Simulation summary

Task: estimate the r²SCAN result for OsTc3N2 (P63/mmc).
Answer: reflectance at 58.4 nm by TDDFT 32.6 %, reflectance at 30.4 nm by TDDFT 0.58 %, depth of absorption at 58.4 nm by TDDFT 4.1 nm and depth of absorption at 30.4 nm by TDDFT 21.8 nm

Q: What does r²SCAN give for LiSi$_3$B$_6$ (Cmce)?
A: The reflectance at 58.4 nm by TDDFT is 12.9 %, the reflectance at 30.4 nm by TDDFT is 0.43 %, the depth of absorption at 58.4 nm by TDDFT is 18.4 nm and the depth of absorption at 30.4 nm by TDDFT is 116.8 nm.